Computed values

| formula | case | functional | remark | result |
|---|---|---|---|---|
| an isolated pair of neutral As and Nb atoms | lowest electronic state found, relative to the separate atoms | scalar-relativistic ωB97M-V | not checked against measurements | interaction energy ΔE$_{int}$ at 2.2 Å -2.792 eV |
| an isolated pair of neutral Sc and Pt atoms | lowest electronic state found, relative to the separate atoms | scalar-relativistic PBE0 | not checked against measurements | interaction energy ΔE$_{int}$ at 0.7 Å 684.9 eV; interaction energy ΔE$_{int}$ at 0.8 Å 395.7 eV; interaction energy ΔE$_{int}$ at 0.9 Å 234.5 eV |
| free pair of neutral copper and lutetium atoms | lowest electronic state found, relative to the separate atoms | scalar-relativistic r2SCAN | not checked against measurements | interaction energy ΔE$_{int}$ at 0.8 Å 396.2 eV; interaction energy ΔE$_{int}$ at 0.9 Å 230.3 eV; interaction energy ΔE$_{int}$ at 1 Å 138.3 eV; interaction energy ΔE$_{int}$ at 1.1 Å 84.27 eV; interaction energy ΔE$_{int}$ at 1.2 Å 51.51 eV; interaction energy ΔE$_{int}$ at 1.3 Å 31.42 eV |
| free pair of neutral chromium and antimony atoms | lowest electronic state found, relative to the separate atoms | scalar-relativistic CCSD(T) | not checked against measurements | interaction energy ΔE$_{int}$ at 1.6 Å 13.12 eV; interaction energy ΔE$_{int}$ at 1.8 Å 4.597 eV; interaction energy ΔE$_{int}$ at 2 Å 0.730 eV; interaction energy ΔE$_{int}$ at 2.2 Å -0.870 eV; interaction energy ΔE$_{int}$ at 2.4 Å -1.415 eV |
| free pair of neutral chlorine and argon atoms | lowest electronic state found, relative to the separate atoms | scalar-relativistic MP2 | not checked against measurements | interaction energy ΔE$_{int}$ at 0.15 Å 10764.4 eV; interaction energy ΔE$_{int}$ at 0.2 Å 6182.5 eV; interaction energy ΔE$_{int}$ at 0.3 Å 2723.9 eV; interaction energy ΔE$_{int}$ at 0.35 Å 1896.4 eV; interaction energy ΔE$_{int}$ at 0.4 Å 1345.2 eV; interaction energy ΔE$_{int}$ at 0.45 Å 984.2 eV |
| an isolated pair of neutral Li and Lu atoms | lowest electronic state found, relative to the separate atoms | scalar-relativistic PBE0 | not checked against measurements | interaction energy ΔE$_{int}$ at 0.9 Å 49.71 eV; interaction energy ΔE$_{int}$ at 1 Å 32.65 eV; interaction energy ΔE$_{int}$ at 1.1 Å 21.60 eV; interaction energy ΔE$_{int}$ at 1.2 Å 14.44 eV; interaction energy ΔE$_{int}$ at 1.3 Å 9.806 eV; interaction energy ΔE$_{int}$ at 1.4 Å 6.783 eV |
| free pair of neutral hydrogen and helium atoms | lowest electronic state found, relative to the separate atoms | scalar-relativistic Hartree-Fock | not checked against measurements | interaction energy ΔE$_{int}$ at 0.25 Å 39.13 eV; interaction energy ΔE$_{int}$ at 0.3 Å 26.81 eV; interaction energy ΔE$_{int}$ at 0.35 Å 19.29 eV; interaction energy ΔE$_{int}$ at 0.4 Å 14.53 eV; interaction energy ΔE$_{int}$ at 0.45 Å 11.41 eV; interaction energy ΔE$_{int}$ at 0.5 Å 9.276 eV |
| an isolated pair of neutral As and Cd atoms | lowest electronic state found, relative to the separate atoms | scalar-relativistic Hartree-Fock | not checked against measurements | interaction energy ΔE$_{int}$ at 1.3 Å 48.07 eV; interaction energy ΔE$_{int}$ at 1.4 Å 32.07 eV; interaction energy ΔE$_{int}$ at 1.5 Å 21.74 eV; interaction energy ΔE$_{int}$ at 1.6 Å 14.92 eV; interaction energy ΔE$_{int}$ at 1.8 Å 7.218 eV; interaction energy ΔE$_{int}$ at 2 Å 3.451 eV |
| isolated system of two neutral scandium atoms | lowest electronic state found, relative to the separate atoms | scalar-relativistic CCSD(T) | not checked against measurements | interaction energy ΔE$_{int}$ at 2 Å 0.858 eV; interaction energy ΔE$_{int}$ at 2.2 Å 0.459 eV |
| isolated system of two neutral oxygen atoms | lowest electronic state found, relative to the separate atoms | scalar-relativistic r2SCAN | not checked against measurements | interaction energy ΔE$_{int}$ at 0.3 Å 686.6 eV; interaction energy ΔE$_{int}$ at 0.35 Å 479.5 eV; interaction energy ΔE$_{int}$ at 0.4 Å 334.8 eV; interaction energy ΔE$_{int}$ at 0.45 Å 233.7 eV; interaction energy ΔE$_{int}$ at 0.5 Å 163.5 eV; interaction energy ΔE$_{int}$ at 0.6 Å 79.38 eV |
| free pair of neutral magnesium and potassium atoms | lowest electronic state found, relative to the separate atoms | scalar-relativistic r2SCAN | not checked against measurements | interaction energy ΔE$_{int}$ at 0.9 Å 101.1 eV; interaction energy ΔE$_{int}$ at 1 Å 72.78 eV; interaction energy ΔE$_{int}$ at 1.1 Å 51.55 eV; interaction energy ΔE$_{int}$ at 1.2 Å 36.09 eV; interaction energy ΔE$_{int}$ at 1.3 Å 25.29 eV; interaction energy ΔE$_{int}$ at 1.4 Å 17.94 eV |
| an isolated pair of neutral Ag and Re atoms | lowest electronic state found, relative to the separate atoms | scalar-relativistic PBE0 | not checked against measurements | interaction energy ΔE$_{int}$ at 0.9 Å 415.9 eV; interaction energy ΔE$_{int}$ at 1 Å 254.4 eV |
| free pair of neutral neon and mercury atoms | lowest electronic state found, relative to the separate atoms | scalar-relativistic CCSD(T) | not checked against measurements | interaction energy ΔE$_{int}$ at 2 Å 1.993 eV; interaction energy ΔE$_{int}$ at 2.2 Å 0.996 eV; interaction energy ΔE$_{int}$ at 2.4 Å 0.499 eV; interaction energy ΔE$_{int}$ at 2.6 Å 0.246 eV; interaction energy ΔE$_{int}$ at 2.8 Å 0.116 eV; interaction energy ΔE$_{int}$ at 3 Å 0.050 eV |
| free pair of neutral neon and scandium atoms | lowest electronic state found, relative to the separate atoms | scalar-relativistic LDA | not checked against measurements | interaction energy ΔE$_{int}$ at 0.125 Å 10483.0 eV; interaction energy ΔE$_{int}$ at 0.15 Å 7657.7 eV; interaction energy ΔE$_{int}$ at 0.2 Å 4421.1 eV; interaction energy ΔE$_{int}$ at 0.25 Å 2759.6 eV; interaction energy ΔE$_{int}$ at 0.3 Å 1843.2 eV; interaction energy ΔE$_{int}$ at 0.35 Å 1304.7 eV |
| free pair of neutral sulfur and hafnium atoms | lowest electronic state found, relative to the separate atoms | scalar-relativistic MP2 | not checked against measurements; lacks spin-orbit coupling, which matters here; less sure, as one determinant describes the pair poorly | interaction energy ΔE$_{int}$ at 1 Å 121.8 eV; interaction energy ΔE$_{int}$ at 1.1 Å 76.74 eV |
| free pair of neutral strontium and osmium atoms | lowest electronic state found, relative to the separate atoms | scalar-relativistic MP2 | not checked against measurements; lacks spin-orbit coupling, which matters here; less sure, as one determinant describes the pair poorly | interaction energy ΔE$_{int}$ at 2.2 Å -0.470 eV |
| free pair of neutral chlorine and tellurium atoms | lowest electronic state found, relative to the separate atoms | scalar-relativistic LDA | not checked against measurements | interaction energy ΔE$_{int}$ at 0.25 Å 9200.5 eV; interaction energy ΔE$_{int}$ at 0.3 Å 6134.2 eV; interaction energy ΔE$_{int}$ at 0.35 Å 4152.0 eV; interaction energy ΔE$_{int}$ at 0.4 Å 2912.8 eV; interaction energy ΔE$_{int}$ at 0.45 Å 2115.3 eV; interaction energy ΔE$_{int}$ at 0.5 Å 1584.0 eV |
| an isolated pair of neutral Tc and Ir atoms | lowest electronic state found, relative to the separate atoms | scalar-relativistic LDA | not checked against measurements; lacks spin-orbit coupling, which matters here | interaction energy ΔE$_{int}$ at 1.8 Å -4.046 eV; interaction energy ΔE$_{int}$ at 2 Å -5.931 eV |
| free pair of neutral scandium and bromine atoms | lowest electronic state found, relative to the separate atoms | scalar-relativistic r2SCAN | not checked against measurements | interaction energy ΔE$_{int}$ at 1.2 Å 54.18 eV; interaction energy ΔE$_{int}$ at 1.3 Å 36.52 eV; interaction energy ΔE$_{int}$ at 1.4 Å 23.40 eV; interaction energy ΔE$_{int}$ at 1.5 Å 14.35 eV; interaction energy ΔE$_{int}$ at 1.6 Å 8.070 eV; interaction energy ΔE$_{int}$ at 1.8 Å 0.748 eV |
| free pair of neutral vanadium and arsenic atoms | lowest electronic state found, relative to the separate atoms | scalar-relativistic ωB97M-V | not checked against measurements | interaction energy ΔE$_{int}$ at 0.25 Å 8146.3 eV; interaction energy ΔE$_{int}$ at 0.3 Å 5297.5 eV; interaction energy ΔE$_{int}$ at 0.35 Å 3649.9 eV; interaction energy ΔE$_{int}$ at 0.4 Å 2561.4 eV; interaction energy ΔE$_{int}$ at 0.45 Å 1777.3 eV; interaction energy ΔE$_{int}$ at 0.5 Å 1265.6 eV |
| free pair of neutral helium and boron atoms | lowest electronic state found, relative to the separate atoms | scalar-relativistic r2SCAN | not checked against measurements | interaction energy ΔE$_{int}$ at 2 Å 0.265 eV; interaction energy ΔE$_{int}$ at 2.2 Å 0.146 eV; interaction energy ΔE$_{int}$ at 2.4 Å 0.079 eV; interaction energy ΔE$_{int}$ at 2.6 Å 0.043 eV |
| free pair of neutral hydrogen and arsenic atoms | lowest electronic state found, relative to the separate atoms | scalar-relativistic MP2 | not checked against measurements | interaction energy ΔE$_{int}$ at 0.6 Å 45.94 eV; interaction energy ΔE$_{int}$ at 0.7 Å 27.04 eV; interaction energy ΔE$_{int}$ at 0.8 Å 15.27 eV; interaction energy ΔE$_{int}$ at 0.9 Å 7.912 eV; interaction energy ΔE$_{int}$ at 1 Å 3.339 eV; interaction energy ΔE$_{int}$ at 1.1 Å 0.548 eV |
| free pair of neutral barium and tantalum atoms | lowest electronic state found, relative to the separate atoms | scalar-relativistic MP2 | not checked against measurements | interaction energy ΔE$_{int}$ at 0.4 Å 8608.4 eV; interaction energy ΔE$_{int}$ at 0.7 Å 1339.9 eV; interaction energy ΔE$_{int}$ at 0.8 Å 794.6 eV; interaction energy ΔE$_{int}$ at 0.9 Å 492.6 eV; interaction energy ΔE$_{int}$ at 1 Å 314.5 eV; interaction energy ΔE$_{int}$ at 1.1 Å 203.7 eV |
| isolated system of two neutral krypton atoms | lowest electronic state found, relative to the separate atoms | scalar-relativistic r2SCAN | this method missed its lab check on noble gases' repulsion below 80 eV | interaction energy ΔE$_{int}$ at 0.7 Å 659.9 eV; interaction energy ΔE$_{int}$ at 0.8 Å 410.8 eV; interaction energy ΔE$_{int}$ at 0.9 Å 271.3 eV; interaction energy ΔE$_{int}$ at 1 Å 185.4 eV; interaction energy ΔE$_{int}$ at 1.1 Å 128.5 eV; interaction energy ΔE$_{int}$ at 1.2 Å 90.43 eV |